compound  space group  theory  unit cell dimension a [Å]  c-axis length [Å]  crystallographic density Dx [g/cc]  mean distance to the closest neighbouring atom [Å]  minimum first-shell distance around Al [Å]  longest Al–X distance (X = first-shell neighbor) [Å]
Ni₂Cu₂Al  I4/mmm  r2SCAN  2.795  14.47  7.971  2.436  2.433  2.433